DFT results

formula & system & functional & remark & E − [0.937 E(rs-MgO) + 0.063 E(wz-BeO)] [meV per formula unit] \\
\hline
rock-salt MgO supercell with 1 of its 16 Mg atoms replaced by Be & stress-free & HSE06 on r²SCAN+rVV10 geometries & not checked against measurements & 106.4 \\